HSE06 predicts that a substitutional iron impurity at the titanium site (Fe_Ti) in anatase (titanium dioxide) (total magnetization (μB): 5 for q = -1, 4 for q = -2) has a (−/2−) thermodynamic transition level above the valence band edge of 3.63 eV and a (−/2−) thermodynamic transition level below the conduction band edge of 0.05 eV.
HSE06-D3(BJ)//r²SCAN+rVV10 gives the reaction PH3(g) → PH2* + H* (dissociative adsorption) at two atoms of one trimer (bare As and bare As) on clean InAs(111)B(2×2) slab (1.92 nm² surface cell) (remark: r2SCAN+rVV10 missed its lab check on barriers; other bonds change too) a backward reaction barrier of 0.67 eV.